PBE0@PBE run on gallium nitride (GaN), -1% uniaxial strain parallel to [1-100] finished: theoretical band gap E_g = 3.85 eV; vs lab value: unstrained GaN (wurtzite, P63mc): band gap 3.4 eV (at Γ)
PBEsol0 run on YScIn2N4 (space group R-3m), -1.5% uniaxial strain along [11-20] finished: theoretical E_g (direct) = 3.600 eV
PET-MAD-S 1.6 (machine-learned potential) run on In2GaAs3 (space group No. 119) finished: elastic constant C44 = 40.31 GPa, polycrystalline Poisson's ratio ν (Hill average) = 0.277, hardness (Vickers, empirical estimate) = 4.538 GPa, aggregate compressional wave velocity V_P = 4.220 km s⁻¹, transverse acoustic velocity v_T in polycrystalline form = 2.343 km s⁻¹, Debye temperature derived from elastic moduli = 260.6 K
PBE+D3(BJ) run on AlB7P8 (space group No. 187) finished: conduction-band effective mass = 0.39 mₑ